DFT results

* 4H-silicon carbide, phosphorus–silicon complex ($\mathrm{P_{C}}$–$\mathrm{Si_{C}}$), 4H polytype, charge +1, Cs symmetry, local vibrational mode: the 3rd highest of 3, mainly a stretch of Si-Si, in a phonon gap: r2SCAN (remark: its lab check passed, but had no case like this) ν$_{harm}$ 658 cm^-1, wavenumber ν̃ in the harmonic approximation (Si-30 replacing Si-28 on the defect's Si site) 650 cm^-1, harmonic vibrational wavenumber of the ³⁰Si-substituted defect (³⁰Si for ²⁸Si at one Si atom 2.15 Å from the defect's Si) 652 cm^-1
* β-Si$_{3}$N$_{4}$(0001) with 6.0 NH$_{2}$/nm² and 6.0 NH/nm², band of the Si-N stretch of NH2 bonded to Si (mixed with the motion of the slab's own bonds; one mode per cell) at the reacting site before the step N-H* + B2H6 → N-B2H5* + H2, cell area 1.5 nm²: rev-vdW-DF2 (remark: such values missed their lab check in r2SCAN+rVV10) ν̃_harm 815 cm^-1
* NH$_{2}$/H-terminated Si(100)-(2×1) (one of each per dimer, all NH$_{2}$ on the same side of the dimer row), band of the wag of CH2 bonded to C and N (mixed with the umbrella of CH3 bonded to C; 3 modes per cell) at the reacting site after the step N-H* + Hf(NEtMe)4 → N-Hf(NEtMe)3* + HNEtMe, cell area 1.2 nm²: PBEsol (remark: the product may have lower forms) intensity-weighted harmonic frequency ΣI_iω_i/ΣI_i 1319 cm^-1
* 2H-molybdenum disulfide (P6$_{3}$/mmc, #194), nitrogen–nitrogen complex ($\mathrm{N_{S}}$–$\mathrm{N_{S}}$), 2H polytype, at the measured lattice, charge 0, D3h symmetry, local vibrational mode: the 2nd highest of 4, 2-fold degenerate: PBEsol (remark: the structure may be metastable in r2SCAN) ν$_{harm}$ 666 cm^-1
* amorphous SiO2 with 4.1 OH per nm², band of the Si-O stretch of O bonded to Ru and Si (the higher in wavenumber of 2 such; one mode per cell) at the reacting site after the step O-H* + O-Ru(C5H5)* → (O)2Ru* + CpH (earlier: RuCp2 binds at O-H and loses Cp as CpH), 1.5 nm² cell: r2SCAN+rVV10 (remark: such values missed their lab check in r2SCAN+rVV10; one small patch, and a learned potential made the glass; the product may have lower forms) ν̃_harm 1036 cm^-1, ω$_{harm}$ (D in place of H) 1037 cm^-1
* wurtzite gallium nitride (P6$_{3}$mc, #186), indium–magnesium complex ($\mathrm{In_{Ga}}$–$\mathrm{Mg_{Ga}}$), charge -1, Cs symmetry, local vibrational mode: the highest of 3, in a phonon gap: HSE06 at r2SCAN's lattice (remark: its lab check passed, but had no case like this) ν$_{harm}$ 376 cm^-1
* ordered Hf$_{0.5}$Zr$_{0.5}$O$_{2}$ (Pc, #7), silicon–tungsten complex ($\mathrm{Si_{Hf}}$–$\mathrm{W_{Hf}}$), polar orthorhombic phase, Hf and Zr in alternate (001) planes, charge +2, C1 symmetry, local vibrational mode: the 2nd highest of 3 found about its light atoms, mainly a stretch of O-Si: PBEsol at r2SCAN's lattice (remark: its lab check passed, but had no case like this) ω$_{harm}$ (96-site cell, 1 k-point) 866 cm^-1
* Si$_{0.5}$Ge$_{0.5}$(100) dimer row with OH on Si and H on Ge in every dimer, alternating side to side, band of the antisymmetric C-H stretch of CH3 bonded to N (the higher in wavenumber of 2 such; 3 modes per cell) at the reacting site after the step O-H* + Hf(NMe2)4 → O-Hf(NMe2)3* + HNMe2, cell area 1.2 nm²: rev-vdW-DF2 (remark: one random arrangement of the alloy; the product may have lower forms) intensity-weighted harmonic frequency ΣI_iω_i/ΣI_i 2996 cm^-1
* rutile tin dioxide, carbon on the oxygen site ($\mathrm{C_{O}}$), charge -1, C2v symmetry, local vibrational mode: the only one, mainly a stretch of Sn-C: r2SCAN (remark: its lab check passed, but had no case like this) ν$_{harm}$ 908 cm^-1, harmonic frequency with ¹³C substituted for ¹²C at the defect C atom 876 cm^-1
* amorphous InGaZnO$_{4}$ with a surface OH density of 6.9 nm⁻², band of the bend of OH bonded to Ga and In (mixed with the bend of OH bonded to two Zn; the lower in wavenumber of 2 such; one mode per cell) at the reacting site before the step O-H* + HfCl4 → O-HfCl3* + HCl, cell area 1.2 nm²: r2SCAN+rVV10 (remark: such values missed their lab check in r2SCAN+rVV10; one small patch, and a learned potential made the glass) ν̃_harm 800 cm^-1, ω$_{harm}$ (D in place of H) 589 cm^-1
* monoclinic ZrO2 (P21/c), C on O's site next to La on Zr's site, charge 0, at a 4-fold site of O, C1 symmetry, local vibrational mode: the 2nd highest of 2, an asymmetric Zr-C-Zr stretch: r2SCAN (remark: its lab check passed, but had no case like this; may lie within the host's longitudinal optical band) ν$_{harm}$ 817 cm^-1
* zinc-blende GaSb (F-43m), Si on Sb's site next to interstitial H, charge 0, C3v symmetry, local vibrational mode: the 3rd highest of 4, 2-fold degenerate: PBEsol at r2SCAN's lattice ω$_{harm}$ (64-site cell, 1 k-point) 345 cm^-1
* Al(111) (clean), band of the skeletal bend at CH bonded to two C and Ru (mixed with the antisymmetric Ru-C stretch of CH bonded to two C and Ru; the lower in wavenumber of 2 such; 2 modes per cell) at the reacting site after the step RuCp2 → Ru(C5H5)* + C5H5*, cell area 1.1 nm²: r2SCAN+rVV10 (remark: such values missed their lab check in r2SCAN+rVV10; the product may have lower forms) intensity-weighted harmonic frequency ΣI_iω_i/ΣI_i 582 cm^-1, ω$_{harm}$ (D in place of H) 517 cm^-1
* Mo(110), with half a layer of O in threefold hollows (2×1), band of the in-plane vibration of H bonded to three Mo (the lower in wavenumber of 2 such; one mode per cell) at the reacting site after the step N2H4 → NHNH2* + H* (N2H4 dissociates at a bond to H), 1.1 nm² cell: rev-vdW-DF2 (remark: such values missed their lab check in r2SCAN+rVV10; the product may have lower forms) ν̃_harm 474 cm^-1
* aminated monoclinic HfO2(001), with 3.8 bridging NH2 and 3.8 bridging OH per nm², band of the bend of OH bonded to two Hf and Mo (the higher in wavenumber of 2 such; one mode per cell) at the reacting site after the step N-H* + MoO2Cl2 → N-MoO2Cl* + HCl, 1.1 nm² cell: PBEsol (remark: such values missed their lab check in r2SCAN+rVV10; the product may have lower forms) ν̃_harm 907 cm^-1
* Ru(0001) (clean), band of the rock of CH3 bonded to C (mixed with the C-C stretch of CH3 bonded to C; the 3rd highest in wavenumber of 5 such; 4 modes per cell) at the reacting site after the step SiH3(NiPr2) → SiH3* + NiPr2*, cell area 1.0 nm²: rev-vdW-DF2 (remark: such values missed their lab check in r2SCAN+rVV10; the product may have lower forms) intensity-weighted harmonic frequency ΣI_iω_i/ΣI_i 884 cm^-1
* β-Ga2O3 (C2/m), Si on Ga's site next to interstitial O, charge +1, at a 4-fold site of Ga and a 3-fold site of O, Cs symmetry, local vibrational mode: the highest of 5, mainly a stretch of O-O: RPBE at r2SCAN's lattice (remark: its lab check passed, but had no case like this) ν$_{harm}$ 1018 cm^-1
* zinc-blende GaP (F-43m), S on P's site next to interstitial H, charge 0, C3v symmetry, local vibrational mode: the highest of 3 found about its light atoms, mainly a stretch of Ga-H: PBEsol at r2SCAN's lattice ω$_{harm}$ (64-site cell, 1 k-point) 1580 cm^-1
* zinc-blende boron arsenide, arsenic–hydrogen complex ($\mathrm{As_{B}}$–$\mathrm{H_{i}}$), charge -1, C3v symmetry, local vibrational mode: the 2nd highest of 2, a bend or wag of H across its bond to As, 2-fold degenerate: r2SCAN ν$_{harm}$ 978 cm^-1, ω$_{harm}$ (64-site cell, 1 k-point) 975 cm^-1
* cubic Y2O3 (Ia-3), Ca on Y's site next to N on O's site, charge +1, C1 symmetry, local vibrational mode: the only one, mainly a stretch of O-N: HSE06 at r2SCAN's lattice (remark: its lab check passed, but had no case like this) ν$_{harm}$ 1065 cm^-1
* wurtzite zinc oxide (P6$_{3}$mc, #186), fluorine–sodium complex ($\mathrm{F_{O}}$–$\mathrm{Na_{Zn}}$), charge 0, Cs symmetry, local vibrational mode: the highest of 2, shared by the defect's F and Na, in a phonon gap: RPBE at r2SCAN's lattice (remark: its lab check passed, but had no case like this) ν$_{harm}$ 343 cm^-1
* wurtzite AlN (P63mc), Ge on Al's site next to interstitial H, charge 0, Cs symmetry, local vibrational mode: the highest of 3, mainly a stretch of Ge-H: RPBE at r2SCAN's lattice ν$_{harm}$ 1679 cm^-1
* Ir(111) (clean), band of the rock of CH3 bonded to N (the 3rd highest in wavenumber of 3 such; one mode per cell) at the reacting site before the step SiMe3* → SiMe2* + Me* (earlier: SiMe3(NMe2) dissociates at its bond to NMe2), cell area 1.0 nm²: r2SCAN+rVV10 (remark: such values missed their lab check in r2SCAN+rVV10) ν̃_harm 1072 cm^-1, ω$_{harm}$ (D in place of H) 826 cm^-1